Computed values

Compound & System & Functional & Remark & Bond dissociation energy at 0 K [eV] \\
\hline
gas-phase dissociation SiMe2Ph → SiMePh + CH3 & - & B2GP-PLYP-D3(BJ)//ωB97X-D3(BJ) & not checked against measurements & 2.61 \\
gas-phase bond fission of OCH2CF3 yielding CF3CHO + H & parent molecule: 2,2,2-trifluoroethoxyl radical & ωB97M-V//ωB97X-D3(BJ) & not checked against measurements & 1.06 \\
dissociation of gaseous NS into N and S atoms & - & PBE0-D3(BJ)//ωB97X-D3(BJ) & not checked against measurements & 4.81 \\
gas-phase dissociation ZnEt2(thf) → ZnEt2 + THF & thf: tetrahydrofuran & r2SCAN-D4//ωB97X-D3(BJ) & not checked against measurements & 0.33 \\